Relaxed structures from a DFT study of an adlayer of N(CH3)2 on Al-terminated NiAl(100)

They can include metastable forms and reference structures, such as a clean host or a free molecule. Learned potentials proposed many of the starting structures, and made any amorphous part.

A slab (Al48C2H6NNi36), relaxed in rev-vdW-DF2 with the first 48 atoms held:
93
Lattice="10.3862 0 0 -3.9947 9.5872 0 0 0 25" pbc="T T F"
Al 1.997 0.4 6
Al 5.992 1.198 6
Al -0.399 1.997 6
Al 3.595 2.796 6
Al 7.59 3.595 6
Al 1.198 4.394 6
Al 5.193 5.193 6
Al -1.198 5.992 6
Al 2.796 6.791 6
Al 6.791 7.59 6
Al 0.399 8.389 6
Al 4.394 9.188 6
Ni 0 0 7.44
Ni 3.995 0.799 7.44
Ni 7.989 1.598 7.44
Ni 1.598 2.397 7.44
Ni 5.593 3.196 7.44
Ni -0.799 3.995 7.44
Ni 3.196 4.794 7.44
Ni 7.19 5.593 7.44
Ni 0.799 6.392 7.44
Ni 4.794 7.19 7.44
Ni -1.598 7.989 7.44
Ni 2.397 8.788 7.44
Al 1.997 0.4 8.881
Al 5.992 1.198 8.881
Al -0.399 1.997 8.881
Al 3.595 2.796 8.881
Al 7.59 3.595 8.881
Al 1.198 4.394 8.881
Al 5.193 5.193 8.881
Al -1.198 5.992 8.881
Al 2.796 6.791 8.881
Al 6.791 7.59 8.881
Al 0.399 8.389 8.881
Al 4.394 9.188 8.881
Ni 0 0 10.321
Ni 3.995 0.799 10.321
Ni 7.989 1.598 10.321
Ni 1.598 2.397 10.321
Ni 5.593 3.196 10.321
Ni -0.799 3.995 10.321
Ni 3.196 4.794 10.321
Ni 7.19 5.593 10.321
Ni 0.799 6.392 10.321
Ni 4.794 7.19 10.321
Ni -1.598 7.989 10.321
Ni 2.397 8.788 10.321
Al 2.018 0.357 11.771
Al 6.007 1.221 11.798
Al -0.402 2 11.761
Al 3.642 2.794 11.77
Al 7.588 3.593 11.78
Al 1.194 4.396 11.761
Al 5.197 5.191 11.761
Al -1.197 5.995 11.78
Al 2.749 6.794 11.77
Al 6.794 7.586 11.761
Al 0.384 8.366 11.799
Al 4.374 9.23 11.77
Ni 4.019 0.784 13.244
Ni 1.679 2.343 13.175
Ni -0.813 4.004 13.237
Ni 3.195 4.793 13.192
Ni 7.205 5.582 13.239
Ni 4.713 7.245 13.175
Ni 2.373 8.805 13.243
Ni -3.995 9.586 13.193
Ni 7.991 1.687 13.377
Ni 5.675 3.232 13.379
Ni 0.715 6.355 13.379
Ni -1.599 7.898 13.379
Al -0.313 1.982 14.546
Al 1.244 4.319 14.547
Al 5.145 5.268 14.545
Al 6.704 7.604 14.547
Al 2.001 0.376 14.61
Al 3.617 2.802 14.611
Al 2.773 6.786 14.61
Al 4.391 9.21 14.611
Al 5.986 1.189 14.673
Al 0.406 8.399 14.671
Al 7.648 3.679 14.762
Al -1.256 5.905 14.764
N 8.388 4.791 16.335
H -0.238 3.618 16.668
H 6.627 5.963 16.668
C -1.022 4.139 17.238
C 7.41 5.441 17.239
H 8.861 3.396 17.882
H 6.918 4.691 17.883
H -0.531 4.888 17.884
H -2.474 6.183 17.884

A slab (Al48C4H12N2Ni36), relaxed in rev-vdW-DF2 with the first 48 atoms held:
102
Lattice="10.3862 0 0 -3.9947 9.5872 0 0 0 25" pbc="T T F"
Al 1.997 0.4 6
Al 5.992 1.198 6
Al -0.399 1.997 6
Al 3.595 2.796 6
Al 7.59 3.595 6
Al 1.198 4.394 6
Al 5.193 5.193 6
Al -1.198 5.992 6
Al 2.796 6.791 6
Al 6.791 7.59 6
Al 0.399 8.389 6
Al 4.394 9.188 6
Ni 0 0 7.44
Ni 3.995 0.799 7.44
Ni 7.989 1.598 7.44
Ni 1.598 2.397 7.44
Ni 5.593 3.196 7.44
Ni -0.799 3.995 7.44
Ni 3.196 4.794 7.44
Ni 7.19 5.593 7.44
Ni 0.799 6.392 7.44
Ni 4.794 7.19 7.44
Ni -1.598 7.989 7.44
Ni 2.397 8.788 7.44
Al 1.997 0.4 8.881
Al 5.992 1.198 8.881
Al -0.399 1.997 8.881
Al 3.595 2.796 8.881
Al 7.59 3.595 8.881
Al 1.198 4.394 8.881
Al 5.193 5.193 8.881
Al -1.198 5.992 8.881
Al 2.796 6.791 8.881
Al 6.791 7.59 8.881
Al 0.399 8.389 8.881
Al 4.394 9.188 8.881
Ni 0 0 10.321
Ni 3.995 0.799 10.321
Ni 7.989 1.598 10.321
Ni 1.598 2.397 10.321
Ni 5.593 3.196 10.321
Ni -0.799 3.995 10.321
Ni 3.196 4.794 10.321
Ni 7.19 5.593 10.321
Ni 0.799 6.392 10.321
Ni 4.794 7.19 10.321
Ni -1.598 7.989 10.321
Ni 2.397 8.788 10.321
Al -0.398 1.987 11.747
Al 1.232 4.344 11.733
Al -1.226 6.011 11.746
Al 0.395 8.395 11.743
Al 1.997 0.402 11.789
Al 5.955 1.2 11.785
Al 3.61 2.759 11.802
Al 7.563 3.634 11.759
Al 5.209 5.218 11.821
Al 2.852 6.79 11.76
Al 6.755 7.606 11.796
Al 4.402 9.182 11.788
Ni -0.747 4.028 13.109
Ni 0.852 6.303 13.106
Ni 7.92 1.636 13.186
Ni 3.196 4.741 13.184
Ni -1.639 8.011 13.22
Ni 2.422 8.78 13.203
Ni 10.371 0.016 13.298
Ni 1.611 2.332 13.318
Ni 3.95 0.783 13.423
Ni 5.582 3.177 13.358
Ni 7.158 5.727 13.368
Ni 4.87 7.313 13.545
Al -0.456 2.073 14.505
Al 7.651 3.67 14.507
Al -1.119 5.968 14.54
Al 2.775 6.737 14.535
Al 0.42 8.274 14.456
Al 1.199 4.38 14.626
Al 1.963 0.351 14.749
Al 5.998 1.147 14.691
Al 3.575 2.821 14.71
Al 5.155 5.188 14.661
Al 4.286 9.345 14.718
Al 6.885 7.698 14.801
N 7.072 0.483 16.297
N -2.723 8.826 16.345
H 9.914 0.413 16.641
H 2.025 8.232 16.601
H 8.148 2.295 16.666
H -0.943 7.691 16.666
C 7.558 1.54 17.21
C -1.72 8.216 17.243
C 2.445 9.068 17.182
C -3.702 9.479 17.235
H 6.708 2.054 17.696
H 1.626 9.524 17.768
H 0.786 0.643 17.879
H -2.196 7.479 17.915
H 3.186 8.651 17.888
H 6.184 8.736 17.884
H -1.232 8.991 17.861
H 8.197 1.114 18.003

A slab (Al48C4H12N2Ni36), relaxed in rev-vdW-DF2 with the first 48 atoms held:
102
Lattice="10.3862 0 0 -3.9947 9.5872 0 0 0 25" pbc="T T F"
Al 1.997 0.4 6
Al 5.992 1.198 6
Al -0.399 1.997 6
Al 3.595 2.796 6
Al 7.59 3.595 6
Al 1.198 4.394 6
Al 5.193 5.193 6
Al -1.198 5.992 6
Al 2.796 6.791 6
Al 6.791 7.59 6
Al 0.399 8.389 6
Al 4.394 9.188 6
Ni 0 0 7.44
Ni 3.995 0.799 7.44
Ni 7.989 1.598 7.44
Ni 1.598 2.397 7.44
Ni 5.593 3.196 7.44
Ni -0.799 3.995 7.44
Ni 3.196 4.794 7.44
Ni 7.19 5.593 7.44
Ni 0.799 6.392 7.44
Ni 4.794 7.19 7.44
Ni -1.598 7.989 7.44
Ni 2.397 8.788 7.44
Al 1.997 0.4 8.881
Al 5.992 1.198 8.881
Al -0.399 1.997 8.881
Al 3.595 2.796 8.881
Al 7.59 3.595 8.881
Al 1.198 4.394 8.881
Al 5.193 5.193 8.881
Al -1.198 5.992 8.881
Al 2.796 6.791 8.881
Al 6.791 7.59 8.881
Al 0.399 8.389 8.881
Al 4.394 9.188 8.881
Ni 0 0 10.321
Ni 3.995 0.799 10.321
Ni 7.989 1.598 10.321
Ni 1.598 2.397 10.321
Ni 5.593 3.196 10.321
Ni -0.799 3.995 10.321
Ni 3.196 4.794 10.321
Ni 7.19 5.593 10.321
Ni 0.799 6.392 10.321
Ni 4.794 7.19 10.321
Ni -1.598 7.989 10.321
Ni 2.397 8.788 10.321
Al 2.025 0.361 11.76
Al 6.006 1.219 11.813
Al -0.445 2.007 11.759
Al 3.64 2.786 11.759
Al 7.576 3.574 11.813
Al 1.171 4.433 11.76
Al 5.22 5.155 11.759
Al -1.184 6.014 11.816
Al 2.75 6.802 11.76
Al 6.837 7.579 11.76
Al 0.385 8.367 11.816
Al 4.367 9.226 11.759
Ni 1.598 2.397 13.089
Ni 3.195 4.795 13.13
Ni 4.793 7.19 13.088
Ni -3.993 9.586 13.13
Ni 4.018 0.784 13.255
Ni -0.822 4.009 13.255
Ni 7.213 5.576 13.255
Ni 2.374 8.805 13.255
Ni 7.92 1.644 13.483
Ni 5.661 3.15 13.482
Ni 0.726 6.44 13.493
Ni -1.526 7.941 13.493
Al 1.951 0.446 14.547
Al -0.338 1.971 14.546
Al 3.533 2.823 14.546
Al 1.245 4.348 14.547
Al 5.145 5.24 14.546
Al 2.857 6.766 14.547
Al 6.73 7.615 14.547
Al 4.442 9.141 14.545
Al 5.938 1.119 14.797
Al 7.643 3.675 14.797
Al -1.256 5.906 14.804
Al 0.457 8.476 14.804
N 5.198 0.008 16.369
N 8.383 4.786 16.369
H 3.442 1.185 16.69
H -0.242 3.618 16.691
H 6.622 5.955 16.69
H 2.959 8.418 16.691
C 4.225 0.668 17.265
C -1.025 4.133 17.266
C 7.4 5.431 17.266
C 2.182 8.944 17.266
H 6.674 0.106 17.908
H 4.73 1.414 17.905
H 8.86 3.386 17.908
H 6.905 4.678 17.905
H -0.537 4.881 17.917
H -2.488 6.17 17.92
H 1.68 8.205 17.917
H -0.261 9.512 17.919

A slab (Al48C4H12N2Ni36), relaxed in rev-vdW-DF2 with the first 48 atoms held:
102
Lattice="10.3862 0 0 -3.9947 9.5872 0 0 0 25" pbc="T T F"
Al 1.997 0.4 6
Al 5.992 1.198 6
Al -0.399 1.997 6
Al 3.595 2.796 6
Al 7.59 3.595 6
Al 1.198 4.394 6
Al 5.193 5.193 6
Al -1.198 5.992 6
Al 2.796 6.791 6
Al 6.791 7.59 6
Al 0.399 8.389 6
Al 4.394 9.188 6
Ni 0 0 7.44
Ni 3.995 0.799 7.44
Ni 7.989 1.598 7.44
Ni 1.598 2.397 7.44
Ni 5.593 3.196 7.44
Ni -0.799 3.995 7.44
Ni 3.196 4.794 7.44
Ni 7.19 5.593 7.44
Ni 0.799 6.392 7.44
Ni 4.794 7.19 7.44
Ni -1.598 7.989 7.44
Ni 2.397 8.788 7.44
Al 1.997 0.4 8.881
Al 5.992 1.198 8.881
Al -0.399 1.997 8.881
Al 3.595 2.796 8.881
Al 7.59 3.595 8.881
Al 1.198 4.394 8.881
Al 5.193 5.193 8.881
Al -1.198 5.992 8.881
Al 2.796 6.791 8.881
Al 6.791 7.59 8.881
Al 0.399 8.389 8.881
Al 4.394 9.188 8.881
Ni 0 0 10.321
Ni 3.995 0.799 10.321
Ni 7.989 1.598 10.321
Ni 1.598 2.397 10.321
Ni 5.593 3.196 10.321
Ni -0.799 3.995 10.321
Ni 3.196 4.794 10.321
Ni 7.19 5.593 10.321
Ni 0.799 6.392 10.321
Ni 4.794 7.19 10.321
Ni -1.598 7.989 10.321
Ni 2.397 8.788 10.321
Al 5.992 1.198 11.741
Al -1.198 5.992 11.741
Al 1.959 0.425 11.808
Al -0.361 1.972 11.808
Al 3.582 2.793 11.776
Al 7.6 3.588 11.754
Al 1.201 4.38 11.776
Al 5.207 5.184 11.753
Al 2.782 6.801 11.753
Al 6.789 7.604 11.776
Al 0.39 8.395 11.754
Al 4.408 9.191 11.776
Ni 3.965 0.794 13.207
Ni 8.019 1.604 13.207
Ni -0.793 3.965 13.207
Ni 3.212 4.819 13.153
Ni 4.778 7.167 13.154
Ni -1.604 8.019 13.207
Ni 5.648 3.249 13.284
Ni 7.162 5.52 13.284
Ni 0.827 6.463 13.285
Ni 2.341 8.734 13.284
Ni 0.042 0.063 13.53
Ni 1.555 2.332 13.532
Al 5.992 1.198 14.451
Al -1.198 5.992 14.451
Al 3.64 2.852 14.558
Al 1.232 4.457 14.558
Al 6.758 7.527 14.558
Al 4.349 9.133 14.558
Al 7.645 3.558 14.691
Al 5.153 5.22 14.67
Al 2.836 6.764 14.67
Al 0.344 8.426 14.692
Al 2.112 0.322 14.789
Al -0.515 2.074 14.789
N 8.7 2.855 16.317
N -0.711 9.129 16.318
H 7.526 1.098 16.639
H 4.46 1.298 16.639
H -0.517 4.615 16.638
H -1.882 7.37 16.64
C 3.97 0.496 17.215
C 8.013 1.901 17.215
C -1.07 3.856 17.214
C -1.327 8.128 17.215
H 7.239 2.418 17.81
H 8.542 4.372 17.811
H -0.552 7.612 17.81
H 0.749 9.566 17.812
H 3.251 0.969 17.908
H 8.731 1.43 17.91
H -0.358 3.374 17.909
H -2.038 8.611 17.911

A slab (Al48C4H12N2Ni36), relaxed in rev-vdW-DF2 with the first 48 atoms held:
102
Lattice="10.3862 0 0 -3.9947 9.5872 0 0 0 25" pbc="T T F"
Al 1.997 0.4 6
Al 5.992 1.198 6
Al -0.399 1.997 6
Al 3.595 2.796 6
Al 7.59 3.595 6
Al 1.198 4.394 6
Al 5.193 5.193 6
Al -1.198 5.992 6
Al 2.796 6.791 6
Al 6.791 7.59 6
Al 0.399 8.389 6
Al 4.394 9.188 6
Ni 0 0 7.44
Ni 3.995 0.799 7.44
Ni 7.989 1.598 7.44
Ni 1.598 2.397 7.44
Ni 5.593 3.196 7.44
Ni -0.799 3.995 7.44
Ni 3.196 4.794 7.44
Ni 7.19 5.593 7.44
Ni 0.799 6.392 7.44
Ni 4.794 7.19 7.44
Ni -1.598 7.989 7.44
Ni 2.397 8.788 7.44
Al 1.997 0.4 8.881
Al 5.992 1.198 8.881
Al -0.399 1.997 8.881
Al 3.595 2.796 8.881
Al 7.59 3.595 8.881
Al 1.198 4.394 8.881
Al 5.193 5.193 8.881
Al -1.198 5.992 8.881
Al 2.796 6.791 8.881
Al 6.791 7.59 8.881
Al 0.399 8.389 8.881
Al 4.394 9.188 8.881
Ni 0 0 10.321
Ni 3.995 0.799 10.321
Ni 7.989 1.598 10.321
Ni 1.598 2.397 10.321
Ni 5.593 3.196 10.321
Ni -0.799 3.995 10.321
Ni 3.196 4.794 10.321
Ni 7.19 5.593 10.321
Ni 0.799 6.392 10.321
Ni 4.794 7.19 10.321
Ni -1.598 7.989 10.321
Ni 2.397 8.788 10.321
Al 5.98 1.198 11.75
Al 2.817 6.783 11.739
Al 0.396 8.399 11.732
Al 1.921 0.421 11.785
Al -0.411 1.976 11.804
Al 3.578 2.831 11.784
Al 7.601 3.568 11.779
Al 1.213 4.395 11.78
Al 5.225 5.182 11.772
Al -1.168 5.989 11.754
Al 6.781 7.592 11.772
Al 4.411 9.189 11.778
Ni 3.885 0.842 13.15
Ni -1.607 8.009 13.137
Ni -0.781 3.98 13.23
Ni 4.786 7.201 13.218
Ni 2.401 8.731 13.19
Ni 7.966 1.536 13.288
Ni 5.64 3.18 13.306
Ni 3.232 4.858 13.276
Ni 7.299 5.52 13.29
Ni 0.909 6.464 13.271
Ni 1.51 2.392 13.37
Ni 10.26 0.035 13.523
Al 5.898 1.138 14.495
Al -1.11 6.054 14.537
Al 6.837 7.541 14.547
Al 0.341 8.455 14.517
Al 3.584 2.813 14.607
Al 1.228 4.453 14.578
Al 5.262 5.19 14.556
Al 1.988 0.372 14.652
Al 7.654 3.546 14.705
Al 2.86 6.815 14.709
Al 4.255 9.08 14.732
Al -0.504 2.071 14.772
N 8.746 2.846 16.321
N 3.514 7.901 16.319
H 7.512 1.142 16.603
H -0.46 4.593 16.674
H 5.364 6.88 16.651
H 1.686 8.962 16.668
C 8.068 1.877 17.203
C -1.01 3.823 17.235
C 4.516 7.29 17.219
C 2.446 8.386 17.22
H 1.939 7.535 17.71
H 8.799 1.34 17.835
H 4.069 6.465 17.804
H 7.343 2.386 17.863
H -0.296 3.317 17.91
H -1.775 4.33 17.85
H 4.911 8.044 17.924
H 2.861 9.036 18.011

A slab (Al48C6H18N3Ni36), relaxed in rev-vdW-DF2 with the first 48 atoms held:
111
Lattice="10.3862 0 0 -3.9947 9.5872 0 0 0 25" pbc="T T F"
Al 1.997 0.4 6
Al 5.992 1.198 6
Al -0.399 1.997 6
Al 3.595 2.796 6
Al 7.59 3.595 6
Al 1.198 4.394 6
Al 5.193 5.193 6
Al -1.198 5.992 6
Al 2.796 6.791 6
Al 6.791 7.59 6
Al 0.399 8.389 6
Al 4.394 9.188 6
Ni 0 0 7.44
Ni 3.995 0.799 7.44
Ni 7.989 1.598 7.44
Ni 1.598 2.397 7.44
Ni 5.593 3.196 7.44
Ni -0.799 3.995 7.44
Ni 3.196 4.794 7.44
Ni 7.19 5.593 7.44
Ni 0.799 6.392 7.44
Ni 4.794 7.19 7.44
Ni -1.598 7.989 7.44
Ni 2.397 8.788 7.44
Al 1.997 0.4 8.881
Al 5.992 1.198 8.881
Al -0.399 1.997 8.881
Al 3.595 2.796 8.881
Al 7.59 3.595 8.881
Al 1.198 4.394 8.881
Al 5.193 5.193 8.881
Al -1.198 5.992 8.881
Al 2.796 6.791 8.881
Al 6.791 7.59 8.881
Al 0.399 8.389 8.881
Al 4.394 9.188 8.881
Ni 0 0 10.321
Ni 3.995 0.799 10.321
Ni 7.989 1.598 10.321
Ni 1.598 2.397 10.321
Ni 5.593 3.196 10.321
Ni -0.799 3.995 10.321
Ni 3.196 4.794 10.321
Ni 7.19 5.593 10.321
Ni 0.799 6.392 10.321
Ni 4.794 7.19 10.321
Ni -1.598 7.989 10.321
Ni 2.397 8.788 10.321
Al 5.982 1.191 11.739
Al 7.614 3.554 11.742
Al -1.159 5.99 11.739
Al 1.928 0.421 11.799
Al -0.385 1.959 11.811
Al 3.571 2.825 11.767
Al 1.208 4.398 11.798
Al 5.208 5.194 11.75
Al 2.782 6.804 11.751
Al 6.787 7.596 11.752
Al 0.399 8.396 11.759
Al 4.408 9.193 11.785
Ni 3.889 0.832 13.174
Ni 5.667 3.212 13.216
Ni -0.795 3.938 13.201
Ni 3.213 4.891 13.23
Ni 7.263 5.484 13.202
Ni 4.767 7.207 13.19
Ni -1.582 8.009 13.169
Ni 2.383 8.75 13.246
Ni 7.986 1.546 13.275
Ni 0.91 6.537 13.431
Ni 1.513 2.351 13.488
Ni 10.293 0.045 13.567
Al -1.158 5.994 14.45
Al 5.92 1.192 14.455
Al 3.627 2.87 14.518
Al 6.805 7.495 14.463
Al 1.224 4.452 14.578
Al 5.253 5.179 14.552
Al 2.004 0.322 14.726
Al 7.635 3.557 14.682
Al 2.907 6.815 14.74
Al 0.294 8.529 14.674
Al 4.283 9.096 14.729
Al -0.521 2.077 14.808
N 8.699 2.891 16.327
N 3.593 7.914 16.331
N -0.884 9.224 16.304
H 7.471 1.187 16.614
H -1.914 7.376 16.59
H 1.783 8.973 16.638
H 4.181 1.451 16.664
H -0.516 4.646 16.653
H 5.462 6.934 16.658
C 3.599 0.692 17.214
C 8.009 1.937 17.213
C -1.075 3.89 17.225
C 4.616 7.345 17.23
C -1.498 8.208 17.181
C 2.519 8.395 17.216
H 2.753 1.204 17.708
H 2.001 7.547 17.704
H 7.267 2.454 17.849
H 8.534 4.409 17.817
H 4.194 6.524 17.84
H -2.321 8.645 17.779
H 8.729 1.414 17.871
H -0.369 3.405 17.925
H -0.748 7.791 17.88
H 5.004 8.124 17.913
H 4.247 0.27 18.003
H 2.918 9.05 18.011

A slab (Al48C6H18N3Ni36), relaxed in rev-vdW-DF2 with the first 48 atoms held:
111
Lattice="10.3862 0 0 -3.9947 9.5872 0 0 0 25" pbc="T T F"
Al 1.997 0.4 6
Al 5.992 1.198 6
Al -0.399 1.997 6
Al 3.595 2.796 6
Al 7.59 3.595 6
Al 1.198 4.394 6
Al 5.193 5.193 6
Al -1.198 5.992 6
Al 2.796 6.791 6
Al 6.791 7.59 6
Al 0.399 8.389 6
Al 4.394 9.188 6
Ni 0 0 7.44
Ni 3.995 0.799 7.44
Ni 7.989 1.598 7.44
Ni 1.598 2.397 7.44
Ni 5.593 3.196 7.44
Ni -0.799 3.995 7.44
Ni 3.196 4.794 7.44
Ni 7.19 5.593 7.44
Ni 0.799 6.392 7.44
Ni 4.794 7.19 7.44
Ni -1.598 7.989 7.44
Ni 2.397 8.788 7.44
Al 1.997 0.4 8.881
Al 5.992 1.198 8.881
Al -0.399 1.997 8.881
Al 3.595 2.796 8.881
Al 7.59 3.595 8.881
Al 1.198 4.394 8.881
Al 5.193 5.193 8.881
Al -1.198 5.992 8.881
Al 2.796 6.791 8.881
Al 6.791 7.59 8.881
Al 0.399 8.389 8.881
Al 4.394 9.188 8.881
Ni 0 0 10.321
Ni 3.995 0.799 10.321
Ni 7.989 1.598 10.321
Ni 1.598 2.397 10.321
Ni 5.593 3.196 10.321
Ni -0.799 3.995 10.321
Ni 3.196 4.794 10.321
Ni 7.19 5.593 10.321
Ni 0.799 6.392 10.321
Ni 4.794 7.19 10.321
Ni -1.598 7.989 10.321
Ni 2.397 8.788 10.321
Al 1.958 0.396 11.736
Al 6.052 1.187 11.734
Al 3.561 2.848 11.734
Al 0.411 8.351 11.736
Al -0.409 1.97 11.823
Al 7.625 3.571 11.754
Al 1.19 4.429 11.812
Al 5.157 5.216 11.754
Al -1.164 5.977 11.785
Al 2.775 6.772 11.823
Al 6.764 7.616 11.785
Al 4.429 9.194 11.812
Ni 4.018 0.834 13.05
Ni 5.579 3.176 13.053
Ni 1.595 2.435 13.207
Ni 7.2 5.607 13.161
Ni -1.622 7.952 13.178
Ni 2.433 8.801 13.207
Ni -0.788 3.981 13.313
Ni 4.776 7.195 13.314
Ni 8.083 1.537 13.454
Ni 3.104 4.857 13.455
Ni 0.782 6.291 13.555
Ni 6.304 9.534 13.556
Al 2.07 0.412 14.436
Al 0.383 8.461 14.437
Al 5.936 1.25 14.534
Al 3.664 2.765 14.534
Al 7.508 3.595 14.508
Al 5.224 5.118 14.508
Al -1.309 6.021 14.705
Al 6.86 7.5 14.706
Al -0.307 2.021 14.766
Al 1.166 4.265 14.812
Al 2.781 6.887 14.766
Al 4.287 9.108 14.813
N -2.378 6.82 16.323
N 0.468 3.073 16.354
N 3.454 8.006 16.354
H -1.191 8.59 16.514
H -1.316 4.154 16.635
H 5.134 6.769 16.636
H 2.237 1.916 16.656
H 1.709 9.2 16.656
H 6.853 5.088 16.821
C -1.696 7.84 17.145
C 1.439 2.402 17.238
C -0.526 3.693 17.24
C 4.406 7.325 17.241
C 2.463 8.648 17.239
C 7.399 5.908 17.316
H -0.93 7.373 17.793
H -2.419 8.371 17.791
H 0.938 1.631 17.852
H -1 2.94 17.898
H 1.917 3.133 17.917
H -0.062 4.47 17.878
H 3.891 6.6 17.899
H 1.941 7.889 17.852
H 4.948 8.05 17.878
H 2.956 9.368 17.918
H -2.216 5.474 17.972
H 6.702 6.455 17.971

A slab (Al48C6H18N3Ni36), relaxed in rev-vdW-DF2 with the first 48 atoms held:
111
Lattice="10.3862 0 0 -3.9947 9.5872 0 0 0 25" pbc="T T F"
Al 1.997 0.4 6
Al 5.992 1.198 6
Al -0.399 1.997 6
Al 3.595 2.796 6
Al 7.59 3.595 6
Al 1.198 4.394 6
Al 5.193 5.193 6
Al -1.198 5.992 6
Al 2.796 6.791 6
Al 6.791 7.59 6
Al 0.399 8.389 6
Al 4.394 9.188 6
Ni 0 0 7.44
Ni 3.995 0.799 7.44
Ni 7.989 1.598 7.44
Ni 1.598 2.397 7.44
Ni 5.593 3.196 7.44
Ni -0.799 3.995 7.44
Ni 3.196 4.794 7.44
Ni 7.19 5.593 7.44
Ni 0.799 6.392 7.44
Ni 4.794 7.19 7.44
Ni -1.598 7.989 7.44
Ni 2.397 8.788 7.44
Al 1.997 0.4 8.881
Al 5.992 1.198 8.881
Al -0.399 1.997 8.881
Al 3.595 2.796 8.881
Al 7.59 3.595 8.881
Al 1.198 4.394 8.881
Al 5.193 5.193 8.881
Al -1.198 5.992 8.881
Al 2.796 6.791 8.881
Al 6.791 7.59 8.881
Al 0.399 8.389 8.881
Al 4.394 9.188 8.881
Ni 0 0 10.321
Ni 3.995 0.799 10.321
Ni 7.989 1.598 10.321
Ni 1.598 2.397 10.321
Ni 5.593 3.196 10.321
Ni -0.799 3.995 10.321
Ni 3.196 4.794 10.321
Ni 7.19 5.593 10.321
Ni 0.799 6.392 10.321
Ni 4.794 7.19 10.321
Ni -1.598 7.989 10.321
Ni 2.397 8.788 10.321
Al 1.947 0.411 11.738
Al 5.994 1.194 11.739
Al 3.57 2.837 11.742
Al 7.612 3.543 11.744
Al -1.147 5.985 11.736
Al 6.784 7.591 11.725
Al -0.416 1.98 11.802
Al 1.22 4.431 11.846
Al 5.169 5.217 11.766
Al 2.793 6.784 11.806
Al 0.432 8.367 11.769
Al 4.391 9.189 11.792
Ni 3.901 0.793 13.131
Ni 5.601 3.264 13.148
Ni 7.259 5.488 13.124
Ni -1.568 8.049 13.131
Ni 1.547 2.361 13.262
Ni -0.83 3.934 13.295
Ni 4.779 7.214 13.261
Ni 2.406 8.783 13.287
Ni 7.996 1.536 13.362
Ni 6.352 9.581 13.37
Ni 3.262 4.956 13.519
Ni 0.959 6.492 13.517
Al 5.887 1.229 14.443
Al 3.603 2.811 14.447
Al -1.172 6.023 14.428
Al 6.86 7.509 14.406
Al 2.006 0.382 14.658
Al -0.401 2.001 14.748
Al 7.521 3.546 14.664
Al 1.187 4.359 14.666
Al 5.401 5.19 14.679
Al 0.268 8.51 14.697
Al 2.91 6.93 14.844
Al 4.388 9.165 14.751
N 6.541 4.343 16.273
N -0.966 9.27 16.274
N 3.688 8.08 16.363
H -2.284 7.629 16.531
H 4.881 3.082 16.63
H -2.183 5.642 16.573
H 5.47 6.964 16.645
H 4.312 1.316 16.654
H 1.972 9.285 16.651
C -1.708 8.34 17.139
C 3.601 0.68 17.194
C 5.72 3.524 17.179
C 7.47 5.065 17.158
C 4.691 7.461 17.246
C 2.728 8.759 17.251
H 2.812 1.322 17.629
H 6.306 2.711 17.649
H 8.046 4.347 17.772
H 6.943 5.758 17.84
H -1.022 7.763 17.789
H -2.422 8.889 17.781
H 4.225 6.707 17.909
H 2.214 8.033 17.909
H 5.182 8.225 17.877
H 3.24 9.506 17.886
H 4.139 0.186 18.023
H 5.294 4.154 17.983
